Simulation summary

Q: What does r2SCAN give for CsCl-type MgAg (+4.5% biaxial strain parallel to (001))?
A: The resistivity times mean free path, ρλ (in the basal plane) is 9.389 10⁻¹⁶ Ω m², the resistivity times mean free path, ρλ (along c) is 9.379 10⁻¹⁶ Ω m² and the energy relative to the unstrained cell is 18.73 meV/atom.

Q: What does r2SCAN give for rock-salt ZrN [Fm-3m] (-2% biaxial strain in the (001) plane)?
A: The resistivity times mean free path, ρλ (in the basal plane) is 6.399 10⁻¹⁶ Ω m², the resistivity times mean free path, ρλ (along c) is 6.761 10⁻¹⁶ Ω m², the energy relative to the unstrained cell is 20.09 meV/atom and the mean in-plane stress, positive in tension is -14.16 GPa.